Simulation summary

With r2SCAN, we obtain for PdPt$_4$S$_5$ [P4$_2$/m, tetragonal] a bulk modulus B of 136 GPa.
Calculations on VMoC2 [P63/mmc] with r2SCAN yield a bulk modulus B of 330 GPa.
With r2SCAN, we obtain for GaLiPd [P-3m1, trigonal] a bulk modulus B of 93 GPa.
Calculations on HfTa11C6 [P-3m1] with r2SCAN yield a bulk modulus B of 261 GPa.
Calculations on AuGa [Pnma, orthorhombic] with PBEsol yield a bulk modulus B of 108 GPa.
Calculations on HO$_2$Ru [P2$_1$/c, monoclinic] with r2SCAN yield a bulk modulus B of 202 GPa.
With r2SCAN+U, we obtain for F$_6$MnNiZn [P4$_2$nm, tetragonal] a bulk modulus B of 111 GPa.
Calculations on Se$_2$Te [P-1, triclinic] with r2SCAN+rVV10 yield a bulk modulus B of 21 GPa.
With r2SCAN, we obtain for S$_7$V$_4$ [P2$_1$/m, monoclinic] a bulk modulus B of 29 GPa.
With r2SCAN, we obtain for B$_4$ErW [Cmmm, orthorhombic] a bulk modulus B of 234 GPa.
With r2SCAN, we obtain for V2SnC MAX phase [P63/mmc] a bulk modulus B of 138 GPa.
With r2SCAN, we obtain for AgNSeTh [P4/nmm, tetragonal] a bulk modulus B of 82 GPa.
With r2SCAN, we obtain for CaKO$_8$ReW [I-4, tetragonal] a bulk modulus B of 48 GPa.
Calculations on Fe$_8$Mn$_6$Si$_6$TiV$_3$ [Pmmm, orthorhombic] with r2SCAN yield a bulk modulus B of 250 GPa.
Calculations on K$_2$NiO$_3$ [Cmcm, orthorhombic] with r2SCAN+U yield a bulk modulus B of 40 GPa.
With r2SCAN, we obtain for Gd$_3$O$_7$Ru [Cmc2$_1$, orthorhombic] a bulk modulus B of 133 GPa.
Calculations on Ni$_2$ScTi [P4/mmm, tetragonal] with r2SCAN yield a bulk modulus B of 137 GPa.
Calculations on CrMgN$_8$Sc$_3$Zr$_3$ [Pmmm, orthorhombic] with r2SCAN yield a bulk modulus B of 229 GPa.
With r2SCAN+rVV10, we obtain for KZnAs [P-6m2] a bulk modulus B of 38 GPa.
With r2SCAN+rVV10, we obtain for Hf$_3$S$_{12}$Sn$_5$ [P-1, triclinic] a bulk modulus B of 77 GPa.
Calculations on LiMgGa2AlTe4 [P21/c] with r2SCAN+rVV10 yield a bulk modulus B of 37 GPa.
With r2SCAN, we obtain for Ga$_2$KP$_3$Zn [Ama2, orthorhombic] a bulk modulus B of 63 GPa.
Calculations on Li2MnF4 [P4122] with r2SCAN+U yield a bulk modulus B of 60 GPa.
With r2SCAN, we obtain for ZnNiSe2 [Pmm2] a bulk modulus B of 59 GPa.